Within DFT-r2SCAN, TaAl2 (Pnma) is found to have a DOS at the Fermi level (SOC included) of 0.41 per eV per atom and a cohesive energy with SOC of 5.21 eV per atom.

Within r²SCAN+rVV10, Cs3TlIn2I6 (C2/m) is found to have a barycentre of the filled part of the In 5s band referenced to the valence band edge E_v of -2.49 eV, a 5p orbital population per In atom (occupied states) of 0.9, a 5p orbital population per I atom (occupied states) of 5.5 and a barycentre of the filled part of the I 5p band referenced to the valence band edge E_v of -1.58 eV.

Within DFT-r2SCAN, Co2PdPt3 (P-3m1) is found to have a magnitude of the Co spin magnetic moment with spin-orbit coupling of 2.18 μB, a magnitude of the Pd spin magnetic moment with spin-orbit coupling of 0.17 μB and a magnitude of the Pt spin magnetic moment with spin-orbit coupling of 0.23 μB.

Within DFT-r2SCAN, CaMnGa3 (I-4m2) is found to have an average QTAIM atomic volume of Ca of 14.4 Å^3, an average QTAIM atomic volume of Mn of 16.2 Å^3 and an average QTAIM atomic volume of Ga of 22.0 Å^3.

SrBi4Si3O13 (P63) was studied in DFT-HSE06, where its calculated E_gap equals 4.88 eV.

Within DFT-r2SCAN, La2RhPdAu (P21/m) is found to have a L* value of 75, a CIELAB a* of -2, a b* coordinate in CIELAB colour space of 2 and a chroma C* of 3.

LaScAl2 (P4/mmm) was studied in DFT-r2SCAN, where its worst-axis resistivity scaling figure of merit ρ_0 × λ equals 22.9 ×10⁻¹⁶ Ω m².

Within DFT-r2SCAN, Ti2Mn2IrPtAl2 (P-4m2) is found to have a net magnetization of 0.00 μB per atom.

Within r²SCAN+rVV10, CsHIBr (Pm) is found to have a calculated minimum direct band gap with spin-orbit coupling of 4.24 eV.

Within r²SCAN+rVV10, RbZnIF2 (Cmcm) is found to have a ⟨q_Bader⟩(Rb) of 0.87 e, a ⟨q_Bader⟩(Zn) of 1.32 e, a ⟨q_Bader⟩(I) of -0.61 e and a ⟨q_Bader⟩(F) of -0.79 e.

TNSe (Cmcm) was studied in r²SCAN+rVV10, where its principal EFG component V_zz at the Ni site equals -2.75 ×10²¹ V/m², its EFG asymmetry (Ni) equals 0.75, its Ni quadrupolar coupling constant C_Q (absolute value) equals 10.8 MHz, its highest zero-field quadrupole resonance frequency of the Ni nuclei equals 5.86 MHz, its principal EFG component V_zz at the Ta site equals -8.19 ×10²¹ V/m² and its EFG asymmetry (Ta) equals 0.52.

C15H15Hf (P63/m) was studied in r²SCAN+rVV10, where its K/G equals 1.62, its longitudinal speed of sound equals 3.46 km s⁻¹, its transverse acoustic velocity equals 2.01 km s⁻¹, its v_m equals 2.24 km s⁻¹, its Θ_D equals 324 K and its amorphous limit of the lattice thermal conductivity equals 0.99 W/mK.